DFT results

Q: What does HSE give for the complex formed by a chlorine substitutional on carbon and the hydrogen interstitial in 4H-SiC (4H polytype, charge +1, spin 1/2, on the quasi-cubic site of C, about C1 symmetry, nucleus: Si with 4 C at 1.87 to 1.90 Å, 3.31 Å from the atom with the most spin)?
A: The spin density integrated over the atom's Voronoi cell is 0.018 electrons, the l = 0 projected spin population in the atom's PAW sphere is 0.007 electrons and the PAW-sphere p spin population of the atom is 0.008 electrons.

Q: What does r²SCAN on HSE06 geometries give for the molybdenum interstitial in monoclinic HfO₂ in P2₁/c (charge +1, spin 1/2, about C1 symmetry, nucleus: Hf with 7 O at 2.10 to 2.26 Å, 2.85 Å from the atom with the most spin)?
A: The spin density integrated over the atom's Voronoi cell is 0.007 electrons.

Task: estimate the HSE result for a titanium substitutional on silicon in sinoite (Si₂N₂O) (charge -1, spin 1/2, about C1 symmetry, nucleus: Ti with 1 O at 1.84 Å and 3 N at 1.95 to 1.97 Å, part of the defect and with the most spin).
Answer: spin density integrated over the atom's Voronoi cell 0.875 electrons, l = 0 projected spin population in the atom's PAW sphere 0.007 electrons, PAW-sphere p spin population of the atom 0.008 electrons and d-projected spin magnetization within the atom's PAW sphere 0.839 electrons

Task: estimate the r²SCAN on HSE06 geometries result for a vacancy of N in β-Si3N4 in P63/m (charge +2, spin 1/2, on the N site with 3 Si at a mean 1.73 Å, about Cs symmetry, nucleus: Si with 3 N at 1.68 Å, 3.5 Å from the atom with the most spin) (remark: this charge is never the stable one).
Answer: spin density integrated over the atom's Voronoi cell 0.192 electrons

Q: What does DD-PBE0 on HSE06 geometries give for B on Si's site in α-quartz SiO2 in P3221 (charge 0, spin 1/2, about C1 symmetry, nucleus: Si with 4 O at 1.60 to 1.66 Å, 1.66 Å from the atom with the most spin)?
A: The spin density integrated over the atom's Voronoi cell is -0.001 electrons.

Q: What does HSE give for interstitial Fe in diamond cubic Si in Fd-3m (charge 0, spin 1, about Td symmetry, nucleus: Si with 4 Si at 2.36 Å, 6.09 Å from the atom with the most spin, mean of 24 alike)?
A: The spin density integrated over the atom's Voronoi cell is -0.002 electrons.

Q: What does PBEsol on HSE06 geometries give for F on O's site next to a vacancy of Sn in rutile SnO2 in P42/mnm (charge -2, spin 1/2, about C1 symmetry, nucleus: Sn with 6 O at 1.93 to 2.12 Å, 2.1 Å from the atom with the most spin)?
A: The spin density integrated over the atom's Voronoi cell is -0.006 electrons.

Task: estimate the PBEsol on HSE06 geometries result for the complex formed by the hydrogen interstitial and interstitial oxygen in hexagonal La₂O₃ in P3̄m1 (charge 0, spin 1/2, about Cs symmetry, nucleus: La with 8 O at 2.34 to 3.02 Å, 2.39 Å from the atom with the most spin) (remark: this charge is never the stable one).
Answer: spin density integrated over the atom's Voronoi cell -0.007 electrons

Q: What does HSE give for a fluorine substitutional in C in Fd3̄m (charge -1, spin 1, about C3v symmetry, nucleus: F with 1 C at 1.33 Å, part of the defect, 2.02 Å from the atom with the most spin)?
A: The spin density integrated over the atom's Voronoi cell is 0.128 electrons, the l = 0 projected spin population in the atom's PAW sphere is -0.001 electrons and the PAW-sphere p spin population of the atom is 0.101 electrons.

Task: estimate the PBEsol on HSE06 geometries result for a hafnium substitutional on aluminum in alpha-Al₂O₃ (charge 0, spin 1/2, about C3 symmetry, nucleus: Hf with 6 O at 2.02 to 2.17 Å, part of the defect and with the most spin).
Answer: spin density integrated over the atom's Voronoi cell 0.511 electrons

Task: estimate the HSE result for a missing zinc atom in ZnO (charge +1, spin 3/2, about C3v symmetry, nucleus: Zn with 4 O at 1.96 to 1.98 Å, 4.84 Å from the atom with the most spin, mean of 6 alike).
Answer: spin density integrated over the atom's Voronoi cell 0.001 electrons and d-projected spin magnetization within the atom's PAW sphere 0.001 electrons

Task: estimate the HSE result for an aluminum substitutional on silicon in HfSiO₄ in I4₁/amd (charge 0, spin 1/2, about Cs symmetry, nucleus: Si with 4 O at 1.62 to 1.63 Å, 3.29 Å from the atom with the most spin) (remark: a lower, rearranged state exists).
Answer: spin density integrated over the atom's Voronoi cell -0.001 electrons

Task: estimate the DD-PBE0 on HSE06 geometries result for a missing indium atom in InP (charge 0, spin 1/2, about Cs symmetry, nucleus: P with 4 In at 2.54 to 2.60 Å, 2.6 Å from the atom with the most spin, mean of 2 alike) (remark: a lower, rearranged state exists; the state is in doubt).
Answer: spin density integrated over the atom's Voronoi cell 0.062 electrons

Task: estimate the HSE result for a single vacancy in Ge (at the measured lattice, charge -3, spin 1/2, about C1 symmetry, nucleus: Ge with 4 Ge at 2.45 to 2.49 Å, 4.31 Å from the atom with the most spin) (remark: probably depends on the cell's size; sensitive to the k-mesh).
Answer: spin density integrated over the atom's Voronoi cell 0.037 electrons, l = 0 projected spin population in the atom's PAW sphere 0.003 electrons, PAW-sphere p spin population of the atom 0.020 electrons and d-projected spin magnetization within the atom's PAW sphere 0.001 electrons